{"formula": "La2CoSnO6", "sg": "P21/c", "xc": "r²SCAN+U", "hole mass (at 15° from the normal to the ab plane) [m_e]": 3.0, "hole mass (along b) [m_e]": 3.9, "hole mass (at 15° from a) [m_e]": 5.5}
{"formula": "Co11 Ti1 Y1", "sg": "Imm2", "xc": "r2SCAN meta-GGA", "states at the Fermi level [per eV per atom]": 0.74}
{"formula": "Al1 Ga2 Sr8", "sg": "C2/m", "xc": "r2SCAN meta-GGA", "site moments (Ga) [μB]": -0.05, "site moments (Al) [μB]": -0.19}
{"formula": "Mo1 Ru2 Si1", "sg": "P4/mmm", "xc": "r2SCAN meta-GGA", "bulk modulus [GPa]": 296}
{"formula": "Br4 F1 Pu2", "sg": "R-3m", "xc": "r²SCAN+rVV10", "nearest neighbours (Pu–F) [Å]": 2.25, "nearest neighbours (Pu–Br) [Å]": 3.07}
{"formula": "C14H18CdO12S2", "sg": "P-1", "xc": "r²SCAN+rVV10", "electron density of states mass [m_e]": 4.0, "effective density of conduction states at 300 K [per cm³]": 2e+20, "distance to the next conduction band [eV]": 0.50, "hole mass [m_e]": 6.6, "hole density of states mass [m_e]": 5.8, "effective density of valence states at 300 K [per cm³]": 3.5e+20}
{"formula": "Na3 O4 Pt1", "sg": "P2/c", "xc": "r2SCAN meta-GGA", "formation energy [eV/atom]": -1.29}
{"formula": "Ga1 Si1 Te4", "sg": "I-4", "xc": "r²SCAN+rVV10", "volume [Å³/atom]": 31.4}
{"formula": "NiPdGe", "sg": "P4/nmm", "xc": "r2SCAN meta-GGA", "mean Bader charge (Ni) [e]": -0.07, "mean Bader charge (Pd) [e]": -0.19, "mean Bader charge (Ge) [e]": 0.26}
{"formula": "Ba2 Ga1 Si1", "sg": "Amm2", "xc": "r2SCAN meta-GGA", "unscreened plasma energy of free electrons [eV]": 1.93, "least unscreened plasma energy over polarisations [eV]": 0.95, "lowest plasmon [eV]": 9.97, "sunlight absorbed by an opaque piece [%]": 58, "daylight through a 10 nm film [%]": 33, "width of hyperbolic range [eV]": 0.05}
{"formula": "Ac1 Ag1 Hg1", "sg": "P-6m2", "xc": "r2SCAN meta-GGA", "formation energy [eV/atom]": -0.47}
{"formula": "Na2S4O6·2H2O", "sg": "C2", "xc": "r2SCAN meta-GGA", "shear modulus [GPa]": 9.8, "Young's modulus [GPa]": 25.2, "Poisson ratio": 0.28, "density [g/cm³]": 2.12, "hydrostatic bulk modulus [GPa]": 16.3, "universal anisotropy index": 1.6}
{"formula": "Au1 Ga1 Pd2 Sc4", "sg": "R-3m", "xc": "r2SCAN meta-GGA", "electrons per atom (filled shells, Ga 4s)": 1.3, "band centre from the Fermi level (filled shells, Ga 4s) [eV]": -6.55, "electrons per atom (filled shells, Ga 4p)": 2.8, "band centre from the Fermi level (filled shells, Ga 4p) [eV]": -2.37}
{"formula": "Sc3AgAu2", "sg": "P4/mmm", "xc": "r2SCAN meta-GGA", "nearest neighbours (Sc–Au) [Å]": 2.92, "nearest neighbours (Sc–Ag) [Å]": 2.96}
{"formula": "La1 Sc1 Se3", "sg": "Pnma", "xc": "r²SCAN+rVV10", "electron density of states mass [m_e]": 0.56, "effective density of conduction states at 300 K [per cm³]": 1e+19, "distance to the next conduction band [eV]": 0.35, "hole mass [m_e]": 0.50, "hole density of states mass [m_e]": 0.56, "effective density of valence states at 300 K [per cm³]": 1.1e+19}
{"formula": "Au6 Bi1 Pd2", "sg": "C2/m", "xc": "r2SCAN meta-GGA", "interband ε2 (0.5 eV)": 107, "interband ε2 (0.75 eV)": 83, "interband ε2 (1 eV)": 45, "interband ε2 (1.25 eV)": 28, "interband ε2 (1.5 eV)": 21, "interband ε2 (2 eV)": 15}